Formula & Symmetry & Method & Remark & ΔEf [eV/atom] \\
\hline
NbWS2Se2 & #156 & PBE & doubtful: it includes the strain energy of another functional's geometry & -0.8 \\
Au3Cu3Sn2 & #6 & TPSS & doubtful: it includes the strain energy of another functional's geometry & 0.0 \\